Calculated properties

[SevenNet-0 (machine-learned potential)] Ta3Ru4Al in Cmmm: volume = 15.3 Å³/atom
[HLE17] Ag₂Pb₂BrCl₅ in Cm, monoclinic (remark: doubtful): mean electron mass = 0.93 m_e
[SOGGA11] zinc-blende beryllium selenide, at a pressure of 10 GPa: static permittivity = 7.6
[HISS] InGaB2P4 in Amm2: bulk modulus = 119 GPa
[r2SCAN+SOC] VAu in P4/mmm, tetragonal: computed band gap = 0.00 eV
[HSE] CdZn₄S₃Te₂ in R3m, rhombohedral, at a pressure of 4 GPa: volume = 23.1 Å³/atom
[r2SCAN+D3(BJ)-ATM] RbIn2 in Imma: computed band gap = 0.00 eV
[sX-LDA] BeZn4S3Te2 in R3m: computed band gap = 1.10 eV
[r²SCAN] 15R-carborundum, at a pressure of 20 GPa: computed band gap = 2.34 eV; vs experiment: SiC (15R, R3m) at ambient pressure: band gap = 3.0 eV (indirect)
[HSE] Cu₂CdSiSTeSe₂ in Cm, monoclinic: mean distance from Te to its 4 nearest neighbours = 2.625 Å, mean distance from Se to its 4 nearest neighbours = 2.479 Å
[r²SCAN] YCu2Si in P63/mmc: energy of formation = -0.48 eV/atom
[HISS] germanium disulphide in I-42d, tetragonal, +2.4% (110) biaxial strain: lowest optical phonon at the zone centre (negative if imaginary) = 96.05 cm⁻¹